| compound | system | functional | remark | CBM weight on layer 2 from the bottom [%] | CBM weight on layer 3 from the bottom [%] |
|---|---|---|---|---|---|
| a stack of MoS2, WS2 and WS2 (bottom to top) in AbA BcB CaC stacking | sites lettered from the bottom, anions in capitals, strained to a common lattice | HSE06 on r2SCAN+rVV10 geometries | not checked against measurements | 0.00 | 0.00 |